Computed values

## Na6BiSbO8 [P2]
DFT-PBE results
Bi–neighbour distance averaged over the 6 closest atoms: 2.174 Å
Sb–neighbour distance averaged over the 6 closest atoms: 2.058 Å

## Ge₂Bi₂Te₅ [Cm]
DFT-PBEsol results
Bi–neighbour distance averaged over the 6 closest atoms: 3.104 Å

## Ge₂BiSbTe₅ [Cm]
DFT-PBE results
Bi–neighbour distance averaged over the 6 closest atoms: 3.181 Å

## Be₆P₂BiAs [Fmm2]
DFT-PBE results
Bi–neighbour distance averaged over the 6 closest atoms: 2.530 Å

## Ge₂Sc₃BiSe₄Te₄ [Pmm2]
DFT-PBE results
Bi–neighbour distance averaged over the 6 closest atoms: 2.962 Å

## Bi₂SbAsSeTe₅ [Pm]
PBE+D3(BJ) results
Bi–neighbour distance averaged over the 6 closest atoms: 3.092 Å

## Ge4InBiSb2Te10 [Pm]
DFT-PBE results
Bi–neighbour distance averaged over the 6 closest atoms: 3.156 Å
In–neighbour distance averaged over the 6 closest atoms: 3.100 Å

## BiNa₃O₄ [P2/c]
DFT-PBE results
Bi–neighbour distance averaged over the 6 closest atoms: 2.176 Å